DFT results

At the r2SCAN meta-GGA level, TlSe-type InGaSe2 ((001) in-plane biaxial strain of +3.6%) (remark: doubtful: the gap is so narrow that the bands may be crossed or inverted) shows a calculated smallest direct gap of 0.228 eV.
At the HSE06 hybrid DFT level, Ti15In6Bi2As (Fmmm, no. 69) shows a mean atomic volume of 18.1 Å³/atom.
According to SevenNet-0 (machine-learned potential), InB3P3As (Cm, no. 8) has a mean atomic volume of 14.8 Å³/atom.
According to MS1, dizirconium carbide (P-3m1, no. 164) (remark: doubtful: it includes the strain energy of another functional's geometry) has a formation energy from the elements of -0.65 eV/atom.
At the WC level, Co2AuCu2In (P3m1, no. 156) (16 GPa) shows a total magnetic moment per atom of 0.29 μB/atom.
According to r2SCAN meta-GGA, IrCuS4 (Cmmm, no. 65) has an average DOS within approximately ±0.2 eV of the Fermi level of 0.907 states/eV per atom.
At the PET-OMat-S (machine-learned potential) level, U3As4 (I-43d, no. 220) shows a formation energy from the elements of -0.75 eV/atom. In the lab, it shows a formation enthalpy of -720 kJ/mol (298.15 K).
According to r2SCAN+rVV10, LiMnAsO (Pmma, no. 51) has a total magnetic moment per atom of 0.00 μB/atom.